First-principles data

PbFCl-type GdOCl, S_{Cl} center, site fraction 1/8; PBEsol; a-axis lattice constant: 3.892 Å; lattice constant c: 6.702 Å; average of the 18 shortest interatomic distances from the doping site: 3.301 Å; volume change per atom: 0.418 %
Sr2CaRuO6 in Fm-3m; HSEsol (remark: not the ground state); volume per atom: 13.3 Å³/atom
Zn₂SiO₄ in I4̄2d, Re_{Si} center, site fraction 1/4; HSE12; theoretical largest gap near EF: 3.141 eV; theoretical occupied-unoccupied gap: 1.177 eV; total spin magnetic moment of the cell: 1 μB; maximum local spin moment: 0.523 μB; vs experiment: undoped Zn2SiO4 (willemite, R-3): band gap 5.4 eV
TaPt12Al3 in P4/mmm, neutral Pt-on-Al antisite (site 2 of 2), 32-atom cell; r2SCAN+SOC; density of states within about 0.4 eV of the Fermi energy: 0.557 states/eV per atom
Ti₃PdAl₂ in Cmmm; EAM (force field) (remark: doubtful: it relaxed to a cell whose proportions differ from the given one's by over 8%); volume per atom: 17.1 Å³/atom
Ni₃AsS in Pmc2₁; PBEsol; bulk modulus B: 143 GPa
Ag₁₂InAl₃ in P4/mmm, Nᵢ⁰ center, supercell size: 32 atoms; HSE06; density of states within about 0.4 eV of the Fermi energy: 0.251 states/eV per atom
clinopyroxene MgGeO₃, B_{Ge} center, site fraction 1/8; PBEsol; substitution energy E_sub: 0.58 eV
Y₂PSe in Cmcm; PBEsol; theoretical energy band gap: 0.00 eV
CaMnCl₆ in C2; r2SCAN+rVV10; mean layer spacing: 5.654 Å
SrCaPd₂Ga₄Si₂ in C2; PET-OMat-S (machine-learned potential); G_Hill: 29.56 GPa; Hill-averaged Young's modulus: 77.64 GPa; highest zone-center phonon frequency of the computed cell: 316.7 cm^-1; mixing energy relative to CaPdGa₂Si and SrPdGa₂Si in the Imm2 structure: 3.328 meV/atom; Poisson's ratio (Voigt–Reuss–Hill average): 0.313; longitudinal acoustic velocity (polycrystalline average): 4.330 km/s
Ni₈Sn₂Sb(001) slab in Immm, 5.5 Å thin film; HSE06; theoretical energy band gap: 0.00 eV
V4Cr in R-3m, neutral Cr vacancy, 35-atom cell, V-rich; PBEsol; E_f: 2.70 eV
BaVS₂O₈ in R3̄; r2SCAN+D3(BJ); maximum local spin moment: 2.453 μB
CsKNa₂SeTe in P4mm; PBEsol; volume per atom: 33.7 Å³/atom
MgTi₃O₆ in R3̄; PBEsol; formation enthalpy: -2.95 eV/atom
HfRhCuZn in F-43m; r2SCAN; density of states within about 0.2 eV of the Fermi energy: 0.602 states/eV per atom; average Fermi velocity: 5.011 10⁵ m/s
Ga4AlBN4Bi2 in Cm; MACE-MPA-0 (machine-learned potential) (remark: doubtful: it relaxed to a cell whose proportions differ from the given one's by over 8%); highest zone-center phonon frequency of the computed cell: 1501 cm^-1
In₂GeSTe₂(110) slab in I4mm, 11.8 Å thin film; vdW-DF2; work function Φ: 4.36 eV
IrPTe(100) slab in Pmn2₁, 9.6 Å thin film; HSE06 (remark: doubtful: it includes the strain energy of another functional's geometry); surface energy per unit area: 1.50 J m-2
SrRh₂As₂(101) slab in I4/mmm, 7.6 Å thin film; HISS; density of states within about 0.2 eV of the Fermi energy: 0.181 states/eV per atom
Zr3Fe2Rh, (110) film, about 9 Å thick ({110} on the underlying cubic axes), with Co for the outermost Fe; HSE06; net magnetization: 0.17 μ_B/atom
Sc₅Ga₂Sn in Fmmm; PBEsol; density of states within about 0.4 eV of the Fermi energy: 1.101 states/eV per atom
scheelite-type GdVO₄(001) slab, 11.3 Å thin film; BEEF-vdW; electron affinity: 4.70 eV
hexagonal YGaO₃ in P6₃cm; GW (G₀W₀@r2SCAN); theoretical largest gap near EF: 5.053 eV; theoretical occupied-unoccupied gap: 5.053 eV
V₆IrGe in Pm3̄, neutral vanadium antisite on the Ge site, supercell size: 32 atoms, reference: pure elements; HSE06 (remark: doubtful: it includes the strain energy of another functional's geometry); E_f: 0.74 eV
MnCo₄Ni₄(100) slab in I4/mmm, 7.4 Å thin film; PBEsol; mean nearest-neighbour distance: 2.381 Å; distance between the top and bottom atomic planes of the slab: 6.025 Å; smallest interatomic separation: 2.301 Å
In₃Al₃P₄As₂ in P3m1; HSE06; theoretical largest gap near EF: 1.726 eV; theoretical occupied-unoccupied gap: 1.726 eV
K₂YBiS₄ in P2/m, Y_{K}⁰ center (site 2 of 2), supercell size: 32 atoms; optB86b-vdW (remark: doubtful); total spin magnetic moment of the cell: 0.008 μB; maximum local spin moment: 0.002 μB
Ag₂PbGeS₄ in Ama2, Ge_{Pb}⁰ center, supercell size: 32 atoms, reference: pure elements; PBEsol; E_f: 0.86 eV
LaPdGaAl₂, (100)-oriented film, approximately 9 Å in thickness, {100}-oriented in the parent tetragonal frame, silicon in place of the outermost aluminum; HSE06; work function Φ: 3.83 eV
Y₂Sc₆O in Fm3̄m; LDA; density of states within about 0.4 eV of the Fermi energy: 1.485 states/eV per atom